Simulation summary

formula & functional & remark & result \\
\hline
one N atom on free-standing monolayer h-BN with a six-atom pore (one ring) whose 6 edge atoms are each terminated by one H & rev-vdW-DF2 on r2SCAN+rVV10 geometries & r2SCAN+rVV10 missed the one such barrier measured; the atom probably desorbs more easily than it passes; assumes that the spin changes freely; changing places with one of the sheet's atoms may be far easier; partly strain, at r2SCAN+rVV10's lattice constant & barrier to pass through the sheet from where it lands 1.28 eV \\
individual Si atom on an unsupported graphene layer without defects & rev-vdW-DF2 on r2SCAN+rVV10 geometries & r2SCAN+rVV10 missed the one such barrier measured; bonds of the sheet break open; the atom probably desorbs more easily than it passes; assumes that the spin changes freely; partly strain, at r2SCAN+rVV10's lattice constant & barrier to pass through the sheet from where it lands 6.33 eV \\
lone zirconium adatom on suspended monolayer 1H-MoSe$_2$ with a molybdenum monovacancy & r2SCAN+rVV10 & not checked against measurements; a trap on the path costs more to leave; leaving the opening costs more & barrier to pass through the sheet from where it lands 0.07 eV \\
individual Zr atom on a free-standing 1H-WS$_2$ membrane with a hole of one W atom and the six S atoms bonded to it & rev-vdW-DF2 on r2SCAN+rVV10 geometries & not checked against measurements; the empty opening is metastable; leaving the opening costs more & barrier to pass through the sheet from where it lands 0.23 eV \\
one S atom on free-standing monolayer 1H-WSe2 with one Se vacancy in the upper face & rev-vdW-DF2 on r2SCAN+rVV10 geometries & r2SCAN+rVV10 missed the one such barrier measured; bonds of the sheet break open; the atom probably desorbs more easily than it passes; partly strain, at r2SCAN+rVV10's lattice constant & barrier to pass through the sheet from where it lands (from above) 6.75 eV; barrier to pass through the sheet from where it lands (from below) 2.08 eV \\
one lead atom on an unsupported 1H-WS$_2$ monolayer with two neighbouring sulfur vacancies on the upper side & rev-vdW-DF2 on r2SCAN+rVV10 geometries & not checked against measurements; assumes that the spin changes freely & barrier to pass through the sheet from where it lands (from above) 6.86 eV; barrier to pass through the sheet from where it lands (from below) 5.33 eV \\
one Se atom on a free-standing trigonal-prismatic (1H) MoS$_2$ monolayer with one missing S in each face at the closest possible spacing & RPBE-D3(0) on r2SCAN+rVV10 geometries & r2SCAN+rVV10 missed the one such barrier measured; bonds of the sheet break open; only between two bound sites, not for getting free; assumes that the spin changes freely; partly strain, at r2SCAN+rVV10's lattice constant & barrier to pass through the sheet from where it lands 3.71 eV \\
one Cl atom on free-standing monolayer h-BN with a six-atom pore (one ring) whose 6 edge atoms are each terminated by one H & RPBE-D3(0) on r2SCAN+rVV10 geometries & r2SCAN+rVV10 missed the one such barrier measured; partly strain, at r2SCAN+rVV10's lattice constant & barrier to pass through the sheet from where it lands 0.73 eV; energy relative to the free atom (at the transition state for passing through) -0.10 eV; energy relative to ½ Cl2 (at the transition state for passing through) 1.20 eV; energy relative to an adatom on the pristine sheet (at the transition state for passing through) 0.52 eV \\
lone cadmium atom on a free-standing one-layer GaSe membrane with one missing Se atom in the top face & r2SCAN+rVV10 & not checked against measurements & barrier to pass through the sheet from where it lands (from above) 1.58 eV; barrier to pass through the sheet from where it lands (from below) 1.42 eV \\
one H atom on free-standing pristine monolayer 1H-MoS2 & rev-vdW-DF2 on r2SCAN+rVV10 geometries & r2SCAN+rVV10 missed the one such barrier measured; the atom probably desorbs more easily than it passes; partly strain, at r2SCAN+rVV10's lattice constant & barrier to pass through the sheet from where it lands 0.90 eV \\
one Zr atom on unsupported 1T-PtSe$_2$ monolayer with one missing Pt atom & r2SCAN+rVV10 & not checked against measurements; may not be converged; the atom pulls one of the sheet's from its place; from below, a trap on the path costs more to leave; leaving the opening costs more & barrier to pass through the sheet from where it lands (from above) 6.19 eV; barrier to pass through the sheet from where it lands (from below) 0.85 eV \\